First-principles data

HSE06+D3 run on SrO4Cl2 (Ccce, no. 68), ultrathin sheet, 2L finished: energy of cleavage = 0.18 J m⁻²
mBEEF run on LiFeAs2O7 (C2, no. 5), Si_As center, 1/6 substitution finished: net magnetic moment of the simulation cell (spin only) = 14 μB, maximum local spin moment = 4.127 μB
optB88-vdW run on Co2Pd2PtMn4 (C2/m, no. 12) finished: DOS within ~0.4 eV of EF = 1.228 states/eV per atom, spin polarisation in the vicinity of the Fermi level = 24.97 %, maximum local spin moment = 3.261 μB
r2SCAN run on Fe8Al2Si (C2/m, no. 12), (100) slab, film 15.0 angstroms in thickness finished: DOS within ~0.2 eV of EF = 0.674 states/eV per atom, spin polarisation in the vicinity of the Fermi level = -39.09 %, maximum local spin moment = 2.900 μB
r2SCAN run on MgCu5 (C2/m, no. 12), (100) slab, film 11.6 angstroms in thickness finished: γ_surf = 1.77 J m⁻²
r2SCAN+rVV10+SOC run on Hf2PdCu (P4/mmm, no. 123), Mo_Hf center, 1/16 substitution finished: DOS within ~0.4 eV of EF = 0.756 states/eV per atom
LDA run on MgCd2S3, (10-10) film, about 10 Å thick ({211} on the underlying cubic axes), with Mn for the outermost Cd finished: E_vac − E_CBM = 4.92 eV
r2SCAN+rVV10 run on YNiO3 (Pnma), (001) surface, 5.1 Å film finished: maximum local spin moment = 0.835 μB